Simulation summary

CaYTeSe in R3m, no. 160
functional: PET-OMAD-S (machine-learned potential)
single-crystal elastic constant C44: 48.31 GPa
Poisson's ratio ν_H in the Hill approximation: 0.263
aggregate compressional wave velocity V_P: 4.280 km s⁻¹
speed of sound (shear waves, polycrystal): 2.427 km s⁻¹
Debye characteristic temperature from elastic data: 269.9 K

Nb₅Si₃ in Fmmm, no. 69, iridium replacing niobium (site 1 of 3), sublattice concentration 1/20
functional: r2SCAN meta-GGA
substitution energy E_sub: 0.42 eV

SrAl2Te4 in P4/nbm
functional: PET-OMat-S (machine-learned potential)
bulk modulus B_0: 22 GPa

MgCoPd₆ in P4/mmm, no. 123, cadmium replacing palladium (next to 4 Mg and 8 Pd), sublattice concentration 1/24
functional: DFT (PBEsol)
N(E) within ~0.4 eV of E_F: 1.053 states/eV per atom
spin polarization P close to the Fermi level: -36.10 %
total magnetization of the cell: 12.54 μ_B
maximum local spin moment: 2.089 μ_B

D019 Mg3Y in P63/mmc
functional: rSCAN
N(E) within ~0.4 eV of E_F: 0.711 states/eV per atom

LaY2Ni4Zn2 in C2/m, Gd substituting for La, 1 in 4
functional: HSE06 hybrid DFT
substitution energy E_sub: 0.11 eV

Ti2MoGa2 in P4/mbm
functional: HSE06 hybrid DFT
computed E_g: 0.00 eV

(001) Au₂Ag₈In surface in C2/m, no. 12, 12.5 Å thin film
functional: HISS
N(E) within ~0.2 eV of E_F: 0.229 states/eV per atom